First-principles data

Si2Te2I (#2) was studied in DFT (LDA), where its hole mass (harmonic mean over directions) equals 0.517 m_e.